DFT results

individual molybdenum adatom on the surface of monolayer 1T-HfSe2 | transition-state theory on r2SCAN+rVV10 (remark: this method missed its lab check on barriers; assumes that the spin changes freely along the path) | per-path rate constant for hopping in the lowest-barrier direction at 25 °C 1.3e-07 s⁻¹ | per-path rate constant for hopping in the lowest-barrier direction at 100 °C 0.0011 s⁻¹ | per-path rate constant for hopping in the lowest-barrier direction at 250 °C 36 s⁻¹ | per-path rate constant for hopping in the lowest-barrier direction at 400 °C 11000 s⁻¹
lone Mo atom adsorbed on Ta(110) with both in-plane lattice constants expanded by 1.5% | transition-state theory on r2SCAN+rVV10 (remark: not checked against measurements) | per-path rate constant for hopping in the lowest-barrier direction at 25 °C 9.5 s⁻¹ | per-path rate constant for hopping in the lowest-barrier direction at 100 °C 1900 s⁻¹ | per-path rate constant for hopping in the lowest-barrier direction at 250 °C 830000 s⁻¹
a single Fe adatom on monolayer MoSe2 | transition-state theory on HSE06//r2SCAN+rVV10 with r2SCAN+rVV10's prefactor (remark: the same calculation in r2SCAN+rVV10 missed its lab check on barriers; assumes that the spin changes freely along the path) | per-path rate constant for hopping in the lowest-barrier direction at 25 °C 3.5e+11 s⁻¹ | per-path rate constant for hopping in the lowest-barrier direction at 100 °C 7.6e+11 s⁻¹
a single Co adatom on Mo(110) with Ir in a quarter of its top layer | transition-state theory on RPBE with r2SCAN+rVV10's prefactor (remark: not checked against measurements; the added element's arrangement is assumed) | per-path rate constant for hopping in the lowest-barrier direction at 25 °C 700 s⁻¹ | per-path rate constant for hopping in the lowest-barrier direction at 100 °C 68000 s⁻¹ | per-path rate constant for hopping in the lowest-barrier direction at 250 °C 1.2e+07 s⁻¹ | per-path rate constant for hopping in the lowest-barrier direction at 400 °C 2.2e+08 s⁻¹
adsorbed Cr monomer on Si(100)-(2×1) with one Cl at each end of every surface dimer | transition-state theory on HSE06//r2SCAN+rVV10 with r2SCAN+rVV10's prefactor (remark: the same calculation in r2SCAN+rVV10 missed its lab check on barriers; the adatom is metastable, as it's lower once it enters or rearranges the surface; may depend on the cell and k-mesh) | per-path rate constant for hopping in the lowest-barrier direction at 25 °C 5.9e+07 s⁻¹ | per-path rate constant for hopping in the lowest-barrier direction at 100 °C 4e+08 s⁻¹ | per-path rate constant for hopping in the lowest-barrier direction at 250 °C 3.6e+09 s⁻¹ | per-path rate constant for hopping in the lowest-barrier direction at 400 °C 1.2e+10 s⁻¹
individual aluminum adatom on the surface of monolayer 1T-HfS2 | transition-state theory on rev-vdW-DF2 with r2SCAN+rVV10's prefactor (remark: the same calculation in r2SCAN+rVV10 missed its lab check on barriers) | per-path rate constant for hopping in the lowest-barrier direction at 25 °C 1.2e+10 s⁻¹ | per-path rate constant for hopping in the lowest-barrier direction at 100 °C 3.6e+10 s⁻¹ | per-path rate constant for hopping in the lowest-barrier direction at 250 °C 1.3e+11 s⁻¹
a single Cr adatom on W(110) | transition-state theory on RPBE with r2SCAN+rVV10's prefactor (remark: the same calculation in r2SCAN+rVV10 missed its lab check on barriers; functionals disagree on its spin) | per-path rate constant for hopping in the lowest-barrier direction at 25 °C 150000 s⁻¹ | per-path rate constant for hopping in the lowest-barrier direction at 100 °C 4.3e+06 s⁻¹ | per-path rate constant for hopping in the lowest-barrier direction at 250 °C 2e+08 s⁻¹ | per-path rate constant for hopping in the lowest-barrier direction at 400 °C 1.7e+09 s⁻¹
a single Ni adatom on graphene under 1.5% of biaxial tension | transition-state theory on PBEsol with r2SCAN+rVV10's prefactor (remark: the same calculation in r2SCAN+rVV10 missed its lab check on barriers) | per-path rate constant for hopping in the lowest-barrier direction at 25 °C 390000 s⁻¹ | per-path rate constant for hopping in the lowest-barrier direction at 100 °C 9.9e+06 s⁻¹ | per-path rate constant for hopping in the lowest-barrier direction at 250 °C 4e+08 s⁻¹ | per-path rate constant for hopping in the lowest-barrier direction at 400 °C 3.1e+09 s⁻¹
Ir_1 on clean ZrN(100) | transition-state theory on r2SCAN+rVV10 (remark: this method missed its lab check on barriers; the program warned about an electronic state; the prefactor is assumed, and may be tenfold off) | per-path rate constant for hopping in the lowest-barrier direction at 25 °C 0.096 s⁻¹ | per-path rate constant for hopping in the lowest-barrier direction at 100 °C 72 s⁻¹ | per-path rate constant for hopping in the lowest-barrier direction at 250 °C 150000 s⁻¹ | per-path rate constant for hopping in the lowest-barrier direction at 400 °C 1.1e+07 s⁻¹
Bi_1 on clean AlN(10-10) | transition-state theory on r2SCAN+rVV10 (remark: this method missed its lab check on barriers; assumes that the spin changes freely along the path) | per-path rate constant for hopping in the lowest-barrier direction at 25 °C 470 s⁻¹ | per-path rate constant for hopping in the lowest-barrier direction at 100 °C 38000 s⁻¹ | per-path rate constant for hopping in the lowest-barrier direction at 250 °C 5.9e+06 s⁻¹ | per-path rate constant for hopping in the lowest-barrier direction at 400 °C 9.5e+07 s⁻¹
Pd adatom on Rh(111) | transition-state theory on PBEsol (remark: the same calculation in r2SCAN+rVV10 missed its lab check on barriers) | per-path rate constant for hopping in the lowest-barrier direction at 25 °C 1e+10 s⁻¹ | per-path rate constant for hopping in the lowest-barrier direction at 100 °C 2.8e+10 s⁻¹
Fe adatom on Cu(110) | transition-state theory on PBEsol with r2SCAN+rVV10's prefactor (remark: the same calculation in r2SCAN+rVV10 missed its lab check on barriers; the adatom is metastable, as it's lower once it enters or rearranges the surface) | per-path rate constant for hopping in the lowest-barrier direction at 25 °C 5.7e+06 s⁻¹ | per-path rate constant for hopping in the lowest-barrier direction at 100 °C 8e+07 s⁻¹ | per-path rate constant for hopping in the lowest-barrier direction at 250 °C 1.6e+09 s⁻¹ | per-path rate constant for hopping in the lowest-barrier direction at 400 °C 8.8e+09 s⁻¹
isolated Cu adatom on monolayer WSe2 under 1.5% biaxial tensile strain | transition-state theory on HSE06//r2SCAN+rVV10 with r2SCAN+rVV10's prefactor (remark: the same calculation in r2SCAN+rVV10 missed its lab check on barriers) | per-path rate constant for hopping in the lowest-barrier direction at 25 °C 5.3e+10 s⁻¹ | per-path rate constant for hopping in the lowest-barrier direction at 100 °C 1.3e+11 s⁻¹
a single F adatom on bare WC(0001), ending in W | transition-state theory on r2SCAN+rVV10 (remark: this method missed its lab check on barriers) | per-path rate constant for hopping in the lowest-barrier direction at 25 °C 200 s⁻¹ | per-path rate constant for hopping in the lowest-barrier direction at 100 °C 26000 s⁻¹ | per-path rate constant for hopping in the lowest-barrier direction at 250 °C 7.2e+06 s⁻¹ | per-path rate constant for hopping in the lowest-barrier direction at 400 °C 1.6e+08 s⁻¹
a single V adatom on Al(111) | transition-state theory on r2SCAN+rVV10 (remark: this method missed its lab check on barriers; only a scale, as the barrier is under 3 kT) | per-path rate constant for hopping in the lowest-barrier direction at 25 °C 3.2e+11 s⁻¹ | per-path rate constant for hopping in the lowest-barrier direction at 100 °C 4.8e+11 s⁻¹ | per-path rate constant for hopping in the lowest-barrier direction at 250 °C 7.7e+11 s⁻¹ | per-path rate constant for hopping in the lowest-barrier direction at 400 °C 1e+12 s⁻¹
single Ni adatom on Ru(0001) with both in-plane lattice constants reduced by 1.5% | transition-state theory on r2SCAN+rVV10 (remark: not checked against measurements) | per-path rate constant for hopping in the lowest-barrier direction at 25 °C 4.8e+08 s⁻¹ | per-path rate constant for hopping in the lowest-barrier direction at 100 °C 2.8e+09 s⁻¹ | per-path rate constant for hopping in the lowest-barrier direction at 250 °C 2.2e+10 s⁻¹ | per-path rate constant for hopping in the lowest-barrier direction at 400 °C 6.7e+10 s⁻¹
a single Cu adatom on Os(0001) | transition-state theory on r2SCAN+rVV10 (remark: this method missed its lab check on barriers; only a scale, as the barrier is under 3 kT) | per-path rate constant for hopping in the lowest-barrier direction at 400 °C 1.3e+11 s⁻¹
isolated Mo atom on Pt(111) precovered with 1/4 monolayer of S | transition-state theory on PBEsol (remark: not checked against measurements; the adatom is metastable, as it's lower once it enters or rearranges the surface; it has partly or wholly broken a bond of the surface; the added element's arrangement is assumed; the prefactor is assumed, and may be tenfold off) | per-path rate constant for hopping in the lowest-barrier direction at 25 °C 330 s⁻¹ | per-path rate constant for hopping in the lowest-barrier direction at 100 °C 48000 s⁻¹ | per-path rate constant for hopping in the lowest-barrier direction at 250 °C 1.5e+07 s⁻¹ | per-path rate constant for hopping in the lowest-barrier direction at 400 °C 3.9e+08 s⁻¹
lone Al atom adsorbed on Ag(111) with both in-plane lattice constants expanded by 3% | transition-state theory on PBEsol with r2SCAN+rVV10's prefactor (remark: not checked against measurements; only a scale, as the barrier is under 3 kT) | per-path rate constant for hopping in the lowest-barrier direction at 25 °C 5.9e+11 s⁻¹ | per-path rate constant for hopping in the lowest-barrier direction at 100 °C 8.1e+11 s⁻¹ | per-path rate constant for hopping in the lowest-barrier direction at 250 °C 1.2e+12 s⁻¹ | per-path rate constant for hopping in the lowest-barrier direction at 400 °C 1.4e+12 s⁻¹